1. ordered NiGe₀.₇₅Si₀.₂₅(103) surface (space group No. 11), spin-unpolarized: r2SCAN meta-GGA specific surface energy 1.66 J/m^2